{"compound": "orthorhombic Rb2GeClBr3", "space_group": "Immm", "method": "r2SCAN", "remark": "doubtful", "reflectivity at 589 nm [%]": 14.67, "k (589 nm)": 0.392}
{"compound": "orthorhombic Au5Mn", "space_group": "Pmmn", "system": "ISPIN = 1", "method": "r2SCAN", "reflectivity at 589 nm [%]": 68.81, "k (589 nm)": 4.790, "k (193 nm)": 1.628}
{"compound": "VTi2Si3C6", "space_group": "P3m1", "system": "+2% uniaxial strain along [11-20]", "method": "r2SCAN+rVV10", "reflectivity at 589 nm [%]": 36.33, "refractive index at a wavelength of 589 nm": 3.876, "k (589 nm)": 0.760, "refractive index at a wavelength of 193 nm": 1.748, "k (193 nm)": 1.838}
{"compound": "orthorhombic Pd5Ni5Nb2", "space_group": "Pmmm", "method": "MS-PBEl", "reflectivity at 589 nm [%]": 62.77, "refractive index at a wavelength of 589 nm": 4.256, "k (589 nm)": 4.255, "refractive index at a wavelength of 193 nm": 1.034, "k (193 nm)": 2.060}